First-principles data

the gas-phase reaction AsMe2(NH2) → AsMe2 + NH2
functional: ωB97M(2)//PBE0-D3(BJ)
remark: not checked against measurements
bond dissociation enthalpy at 298 K: 297.2 kJ/mol

gas-phase reaction GeCl3(acac) → GeCl2(acac) + Cl, acac: acetylacetonato
functional: CCSD(T)//PBE0-D3(BJ)
bond dissociation enthalpy at 298 K: 339.2 kJ/mol

gas-phase reaction YCl3(NH3) → YCl3 + NH3
functional: CCSD(T)//PBE0-D3(BJ)
remark: not checked against measurements
bond dissociation enthalpy at 298 K: 145.1 kJ/mol

the gas-phase reaction Al(NMe2) → Al + NMe2
functional: PBE0-D3(BJ)
remark: not checked against measurements
bond dissociation enthalpy at 298 K: 353.7 kJ/mol
reaction entropy at 298 K and 1 bar: 140 J/(mol K)